Compound	Functional	Remark	Result
Ru/AlN(000-1) interface	r2SCAN	-	interfacial energy σ 2.92 J m⁻²
F-43m ZnS(110) on F-43m AlP(110)	HSE06	this method missed its lab check	conduction band lineup (ZnS measured from AlP) 0.43 eV
film of Pd(111) on CaGa4O7(100)	r2SCAN+rVV10	-	closest atomic contact across the interface 2.06 Å; interface dipole potential -0.46 eV
P4/mmm TaRu(101) on Fddd Sc2Se3(001)	r2SCAN+rVV10	-	closest atomic contact across the interface 2.61 Å; interface dipole potential 0.17 eV